First-principles data

1. tetragonal ZrTaCo2Ir2Zn2 [P-4m2]: r2SCAN maximum local spin magnetic moment μ_spin within a sphere 1.39 μB, average spin splitting within 1 eV below the valence band maximum 0.045 eV, average spin splitting in the lowest 1 eV of unoccupied states 0.12 eV, largest transport spin polarization 10 %, relative energy of the lowest-lying non-altermagnetic spin structure (lowest altermagnet taken as zero) 1.1 meV per magnetic atom
2. triclinic C26H18I2N2Pd [P-1]: r2SCAN Eg (r2SCAN, no SOC) 1.81 eV